DFT results

HSE06 at r2SCAN's lattice predicts that Mg on Ga's site next to interstitial Li in zinc-blende GaAs in F-43m (charge 0, C2v symmetry) has a mean distance from Li to 4 As neighbours (for the defect's Li, 64-site cell, one k-point) of 2.497 Å and a mean distance from Mg to 4 As neighbours (for the defect's Mg, 64-site cell, one k-point) of 2.546 Å.